First-principles data

When Ag2CsHfRbSe4 [P2] is calculated with r²SCAN+rVV10, the electron density of states mass is 0.36 m_e, the effective density of conduction states at 300 K is 5.4e+18 per cm³, the distance to the next conduction band is 0.72 eV, the hole mass is 0.88 m_e, the hole density of states mass is 2.4 m_e and the effective density of valence states at 300 K is 9e+19 per cm³. We ran r²SCAN+rVV10 on Cl8PbTcTl2 [P-1] and found that its electron density of states mass is 13 m_e, its effective density of conduction states at 300 K is 1.2e+21 per cm³, its distance to the next conduction band of its spin is 0.12 eV, its hole mass is 5.4 m_e, its hole density of states mass is 7.7 m_e and its effective density of valence states at 300 K is 5.3e+20 per cm³. We ran r2SCAN on Mg2S4Te [Fdd2] and found that its electron density of states mass is 0.71 m_e, its effective density of conduction states at 300 K is 1.5e+19 per cm³, its distance to the next conduction band is 0.17 eV, its hole mass is 1.0 m_e, its hole density of states mass is 1.5 m_e and its effective density of valence states at 300 K is 4.7e+19 per cm³. We ran r²SCAN+U+rVV10 on Cl8Li2MoPb [P-1] and found that its electron density of states mass is 4.7 m_e, its effective density of conduction states at 300 K is 2.6e+20 per cm³, its distance to the next conduction band of its spin is 1.24 eV, its hole mass is 2.0 m_e, its hole density of states mass is 3.6 m_e and its effective density of valence states at 300 K is 1.7e+20 per cm³. When Sc3Se8Tl4U [R-3m] is calculated with r²SCAN+rVV10, the electron density of states mass is 0.85 m_e, the effective density of conduction states at 300 K is 2e+19 per cm³, the distance to the next conduction band of its spin is 0.06 eV, the hole mass is 2.9 m_e, the hole density of states mass is 4.5 m_e and the effective density of valence states at 300 K is 2.4e+20 per cm³. When CsBaNbS4 [P21/m] is calculated with r²SCAN+rVV10, the electron density of states mass is 2.2 m_e, the effective density of conduction states at 300 K is 8.4e+19 per cm³, the distance to the next conduction band is 0.15 eV, the hole mass is 1.8 m_e, the hole density of states mass is 3.7 m_e and the effective density of valence states at 300 K is 1.8e+20 per cm³. We ran r²SCAN+rVV10 on Ra2PoSe2 [I4/mmm] and found that its electron density of states mass is 0.64 m_e, its effective density of conduction states at 300 K is 1.3e+19 per cm³, its distance to the next conduction band is 0.28 eV, its hole mass is 0.64 m_e, its hole density of states mass is 2.7 m_e and its effective density of valence states at 300 K is 1.1e+20 per cm³. We ran r²SCAN+rVV10 on Cl4HgRbTl [P21/m] and found that its electron density of states mass is 2.2 m_e, its effective density of conduction states at 300 K is 8e+19 per cm³, its distance to the next conduction band is 0.16 eV, its hole mass is 4.8 m_e, its hole density of states mass is 7.4 m_e and its effective density of valence states at 300 K is 5.1e+20 per cm³. We ran r²SCAN+rVV10 on RbNaGa2Cl8 [R-3] and found that its electron density of states mass is 0.57 m_e, its effective density of conduction states at 300 K is 1.1e+19 per cm³, its distance to the next conduction band is 0.64 eV, its hole mass is 14 m_e, its hole density of states mass is 20 m_e and its effective density of valence states at 300 K is 2.2e+21 per cm³. When glaserite-type Cs3Mo2NaO8 is calculated with r2SCAN, the electron density of states mass is 11 m_e, the effective density of conduction states at 300 K is 8.7e+20 per cm³, the distance to the next conduction band is 0.00 eV, the hole mass is 9.5 m_e, the hole density of states mass is 11 m_e and the effective density of valence states at 300 K is 9.3e+20 per cm³. We ran r²SCAN+U on CoHgNpO6 [P-31c] and found that its electron density of states mass is 16 m_e, its effective density of conduction states at 300 K is 1.6e+21 per cm³, its distance to the next conduction band is 0.00 eV, its hole mass is 1.8 m_e, its hole density of states mass is 3.1 m_e and its effective density of valence states at 300 K is 1.4e+20 per cm³. We ran r2SCAN on RbCl2F7 [P-1] and found that its electron density of states mass is 4.2 m_e, its effective density of conduction states at 300 K is 2.2e+20 per cm³, its distance to the next conduction band is 0.23 eV, its hole mass is 28 m_e, its hole density of states mass is 19 m_e and its effective density of valence states at 300 K is 2e+21 per cm³. When BaO3Sn2 [Cmcm] is calculated with r2SCAN, the electron density of states mass is 0.36 m_e, the effective density of conduction states at 300 K is 5.4e+18 per cm³, the distance to the next conduction band is 0.58 eV, the hole mass is 0.40 m_e, the hole density of states mass is 0.67 m_e and the effective density of valence states at 300 K is 1.4e+19 per cm³. We ran r2SCAN on CsH6K2Mn [I4/mmm] and found that its electron density of states mass is 0.99 m_e, its effective density of conduction states at 300 K is 2.5e+19 per cm³, its distance to the next conduction band of its spin is 0.24 eV, its hole mass is 21 m_e, its hole density of states mass is 15 m_e and its effective density of valence states at 300 K is 1.4e+21 per cm³. We ran r2SCAN on Al2As3Na2 [P21/c] and found that its electron density of states mass is 0.90 m_e, its effective density of conduction states at 300 K is 2.1e+19 per cm³, its distance to the next conduction band is 0.00 eV, its hole mass is 1.9 m_e, its hole density of states mass is 2.9 m_e and its effective density of valence states at 300 K is 1.2e+20 per cm³. When CoF9Pd2 [C2] is calculated with r²SCAN+U, the electron density of states mass is 1.7 m_e, the effective density of conduction states at 300 K is 5.4e+19 per cm³, the distance to the next conduction band of its spin is 0.28 eV, the distance to the conduction bottom of the other spin is 0.32 eV, the hole mass is 2.5 m_e and the hole density of states mass is 1.5 m_e. When C4H12CuN2O4 [P21/c] is calculated with r²SCAN+rVV10, the electron density of states mass is 6.4 m_e, the effective density of conduction states at 300 K is 4e+20 per cm³, the distance to the next conduction band of its spin is 0.00 eV, the distance to the conduction bottom of the other spin is 2.37 eV, the hole mass is 7.7 m_e and the hole density of states mass is 7.4 m_e. When AsBaMgPSr [Cmc21] is calculated with r²SCAN+rVV10, the electron density of states mass is 0.63 m_e, the effective density of conduction states at 300 K is 1.3e+19 per cm³, the distance to the next conduction band is 0.64 eV, the hole mass is 0.88 m_e, the hole density of states mass is 1.0 m_e and the effective density of valence states at 300 K is 2.6e+19 per cm³. When MgZnSe2 [P-4m2] is calculated with r²SCAN+rVV10, the electron density of states mass is 0.17 m_e, the effective density of conduction states at 300 K is 1.8e+18 per cm³, the distance to the next conduction band is 0.99 eV, the hole mass is 0.94 m_e, the hole density of states mass is 2.6 m_e and the effective density of valence states at 300 K is 1.1e+20 per cm³. We ran r2SCAN on ZnBeGe2N4 [I-4] and found that its electron density of states mass is 0.26 m_e, its effective density of conduction states at 300 K is 3.4e+18 per cm³, its distance to the next conduction band is 0.90 eV, its hole mass is 0.91 m_e, its hole density of states mass is 2.3 m_e and its effective density of valence states at 300 K is 8.9e+19 per cm³. When Cs2F12Ni3Pd [R-3m] is calculated with r²SCAN+U, the electron density of states mass is 13 m_e, the effective density of conduction states at 300 K is 1.2e+21 per cm³, the distance to the next conduction band of its spin is 0.00 eV, the distance to the conduction bottom of the other spin is 0.02 eV, the hole mass is 3.0 m_e and the hole density of states mass is 3.2 m_e. When CsRb3S8W2 [P-3m1] is calculated with r²SCAN+rVV10, the electron density of states mass is 3.9 m_e, the effective density of conduction states at 300 K is 2e+20 per cm³, the distance to the next conduction band is 0.07 eV, the hole mass is 2.2 m_e, the hole density of states mass is 7.2 m_e and the effective density of valence states at 300 K is 4.9e+20 per cm³. We ran r2SCAN on AlCa2InO5 [Cmc21] and found that its electron density of states mass is 0.38 m_e, its effective density of conduction states at 300 K is 6e+18 per cm³, its distance to the next conduction band is 1.18 eV, its hole mass is 3.6 m_e, its hole density of states mass is 6.6 m_e and its effective density of valence states at 300 K is 4.2e+20 per cm³. We ran r2SCAN on BiCd2O6Pa [R3] and found that its electron density of states mass is 7.5 m_e, its effective density of conduction states at 300 K is 5.1e+20 per cm³, its distance to the next conduction band is 0.18 eV, its hole mass is 1.9 m_e, its hole density of states mass is 4.5 m_e and its effective density of valence states at 300 K is 2.4e+20 per cm³. When CaCl6Ru [C2/m] is calculated with r²SCAN+rVV10, the electron density of states mass is 16 m_e, the effective density of conduction states at 300 K is 1.6e+21 per cm³, the distance to the next conduction band of its spin is 0.00 eV, the hole mass is 5.3 m_e, the hole density of states mass is 7.5 m_e and the effective density of valence states at 300 K is 5.2e+20 per cm³. When Cr2HgO7 [P32] is calculated with r²SCAN+rVV10, the electron density of states mass is 7.0 m_e, the effective density of conduction states at 300 K is 4.6e+20 per cm³, the distance to the next conduction band is 0.08 eV, the hole mass is 3.5 m_e, the hole density of states mass is 3.5 m_e and the effective density of valence states at 300 K is 1.7e+20 per cm³. When FrHgLuS3 [Cmcm] is calculated with r²SCAN+rVV10, the electron density of states mass is 0.33 m_e, the effective density of conduction states at 300 K is 4.9e+18 per cm³, the distance to the next conduction band is 0.82 eV, the hole mass is 0.93 m_e, the hole density of states mass is 1.6 m_e and the effective density of valence states at 300 K is 5.3e+19 per cm³. When Cs3F7Hg2 [I4/mmm] is calculated with r2SCAN, the electron density of states mass is 0.55 m_e, the effective density of conduction states at 300 K is 1e+19 per cm³, the distance to the next conduction band is 1.21 eV, the hole mass is 1.5 m_e, the hole density of states mass is 5.0 m_e and the effective density of valence states at 300 K is 2.8e+20 per cm³. When Cl6SrTl2V [R-3] is calculated with r²SCAN+U+rVV10, the electron density of states mass is 1.2 m_e, the effective density of conduction states at 300 K is 3.1e+19 per cm³, the distance to the next conduction band of its spin is 0.03 eV, the hole mass is 17 m_e, the hole density of states mass is 12 m_e and the effective density of valence states at 300 K is 1.1e+21 per cm³. When Yb2(C3H2O6)3·6H2O [R32] is calculated with r²SCAN+rVV10, the electron density of states mass is 19 m_e, the effective density of conduction states at 300 K is 2e+21 per cm³, the distance to the next conduction band of its spin is 0.00 eV, the distance to the conduction bottom of the other spin is 3.87 eV, the hole mass is 3.3 m_e and the hole density of states mass is 2.7 m_e. We ran r2SCAN on DyNa4Pu3S8 [R-3m] and found that its electron density of states mass is 17 m_e, its effective density of conduction states at 300 K is 1.7e+21 per cm³, its distance to the next conduction band of its spin is 0.00 eV, its distance to the conduction bottom of the other spin is 0.84 eV, its hole mass is 48 m_e and its hole density of states mass is 16 m_e. When Br6RbTiTl2 [P-1] is calculated with r²SCAN+U+rVV10, the electron density of states mass is 3.1 m_e, the effective density of conduction states at 300 K is 1.4e+20 per cm³, the distance to the next conduction band of its spin is 0.02 eV, the distance to the conduction bottom of the other spin is 0.65 eV, the hole mass is 2.9 m_e and the hole density of states mass is 2.0 m_e.